GGA-PBEsol predicts that monoclinic PtNi₆ [C2/m, no. 12] ((010)-layered antiferromagnetic order) (remark: doubtful) has a density of electronic states g(E) within roughly 0.4 eV on either side of the Fermi level of 2.011 states/eV per atom.

GGA-PBE predicts that tetragonal Ga₂PAs [P4̄m2, no. 115] (using the In₂PAs cell parameters) has a lowest optical-branch frequency at the BZ center (negative for an imaginary mode) of 88.35 cm^-1.

PBE+U gives trigonal InGaV₂O₈ [P3̄m1, no. 164] a cell parameter a of 5.670 Å and a lattice constant c of 5.837 Å.

LDA predicts that trigonal CdZn₃Te₄ [P3m1, no. 156] ((0001)-plane biaxial strain: +2.4%) has an electron band mass of 0.07 m_0.